| compound | space group | case | observed | theory | remark | result |
|---|---|---|---|---|---|---|
| tetragonal TiRuCN | I-4m2 | - | - | HSE03 | - | theoretical E<sub>g</sub> 0.00 eV |
| orthorhombic AgCuGa<sub>2</sub> | Pmm2 | - | - | WC | - | electronic density of states near the Fermi level (within about 0.2 eV) 0.270 states/eV per atom; average electron speed at the Fermi level 8.679 10⁵ m/s |
| tetragonal Tl<sub>2</sub>MnSnSe<sub>4</sub> | I-42m | - | - | CAM-B3LYP | doubtful: the result may have an error that comes from the set-up or the analysis | max. atomic spin moment m<sub>s</sub> 4.569 μB |
| AuInGa2 | P4/mmm | on the lattice of AuInSn2 | - | vdW-DF2 | - | theoretical E<sub>g</sub> 0.00 eV |
| rhombohedral Sc<sub>2</sub>Ru<sub>3</sub>Ni | R-3m | - | - | GGA-PBEsol | - | mean atomic volume 15.2 A^3/atom |
| rhombohedral AlB<sub>3</sub>N<sub>3</sub>Sb | R3m | - | - | HSE | - | ΔE<sub>f</sub> -0.18 eV/atom |
| trigonal W<sub>2</sub>TiSi<sub>2</sub>C<sub>5</sub> | P3m1 | - | - | GGA-PBEsol | - | lowest optical-branch frequency at the BZ center (negative for an imaginary mode) 29.27 1/cm |
| cubic Pd<sub>3</sub>Zn | Pm-3m | biaxially strained by +1.5% in the (001) plane | - | WC | - | lowest optical-branch frequency at the BZ center (negative for an imaginary mode) 128.8 1/cm |
| AlCo2Ga | Fm-3m | - | - | WC | - | theoretical E<sub>g</sub> 0.00 eV |
| tetragonal Ag<sub>4</sub>CuAu<sub>3</sub>As<sub>4</sub> | I-42m | - | - | GGA-PBEsol | - | mean atomic volume 17.9 A^3/atom |
| tetragonal CuZnHgBSe<sub>4</sub> | I-4 | - | - | MACE-MPA-0 (machine-learned potential) | without LO-TO splitting | highest optical phonon frequency at Γ 492 1/cm |
| tetragonal CrNi<sub>5</sub> | P4/mmm | - | - | MACE-MPA-0 (machine-learned potential) | - | bulk modulus K 212 GPa |
| cubic AlVO<sub>4</sub> | F-43m | - | - | GGA-PBEsol | - | theoretical E<sub>g</sub> 3.37 eV |
| ZnIn2O2Se2 | C2 | - | - | GGA-PBEsol | - | ΔE<sub>f</sub> -0.88 eV/atom |
| orthorhombic LiTlBr<sub>2</sub> | Cmcm | - | - | SevenNet-l3i5 (machine-learned potential) | - | ΔE<sub>f</sub> -1.28 eV/atom |
| tetragonal ZnCN<sub>2</sub> | I-4m2 | - | - | DFT-LDA | - | ΔE<sub>f</sub> -0.21 eV/atom |
| tetragonal HgCd<sub>4</sub>Se<sub>5</sub> | I-4 | - | - | PET-OMAD-S (machine-learned potential) | - | ΔE<sub>f</sub> -0.49 eV/atom |
| monoclinic Ga<sub>2</sub>ScAsS<sub>3</sub> | Cm | - | - | MGGAC | doubtful | hole effective mass (harmonic mean over directions) 0.622 m_e |
| YHf2N3 | I4/mmm | - | - | r²SCAN+SOC | - | ΔE<sub>f</sub> -1.88 eV/atom |
| zinc-blende InP | F-43m | +5.4% shear strain between [001] and [110] | unstrained InP (sphalerite, F-43m): band gap = 1.35 eV (at Γ) | r²SCAN+D3(BJ) | - | theoretical E<sub>g</sub> 0.86 eV |
| tetragonal AuInS<sub>2</sub> | P4<sub>2</sub>/m | - | - | r²SCAN+rVV10 | doubtful: it includes the strain energy of another functional's geometry | ΔE<sub>f</sub> -0.46 eV/atom |
| ZrFe4Au | F-43m | - | - | DFT-LDA | - | mean atomic volume 12.7 A^3/atom |
| rhombohedral CaZrSb<sub>2</sub> | R3m | - | - | MS0 | - | mean atomic volume 28.5 A^3/atom |
| tetragonal TaAgAl | I4mm | - | - | HSE | - | mean atomic volume 16.7 A^3/atom |